Calculated properties

[r2SCAN] orthorhombic SnZn2Ca3 in Cmmm, No. 65: ħω_p = 5.34 eV, root-mean-square Fermi velocity = 7.26 ×10⁵ m/s, figure of merit ρ_0λ = 13.2 ×10⁻¹⁶ Ω m², min. plasma freq. = 5.12 eV, largest principal plasma frequency = 5.74 eV, ρ_0λ along the best axis = 11.7 ×10⁻¹⁶ Ω m²
[r2SCAN] orthorhombic Ir3CaSi2 in Imma, No. 74: C_abs/V of a small sphere in water (400–700 nm) = 19 μm²/μm³, C_abs/V of a small sphere in water (700–1350 nm) = 5.2 μm²/μm³
[r2SCAN] tetragonal GaPdY2 in P4/mmm, No. 123: Y 4d electron count per atom (filled states) = 2.0, band center ε_4d − E_F of occupied Y states = -2.23 eV, Pd 4d electron count per atom (filled states) = 9.3, band center ε_4d − E_F of occupied Pd states = -3.37 eV, Ga 4s electron count per atom (filled states) = 1.2, band center ε_4s − E_F of occupied Ga states = -6.37 eV
[r2SCAN] monoclinic In2Pd4Ba3 in C2/m, No. 12: ħω_p = 3.21 eV, root-mean-square Fermi velocity = 4.89 ×10⁵ m/s, figure of merit ρ_0λ = 24.9 ×10⁻¹⁶ Ω m², min. plasma freq. = 1.98 eV, largest principal plasma frequency = 4.18 eV, ρ_0λ along the best axis = 16.2 ×10⁻¹⁶ Ω m²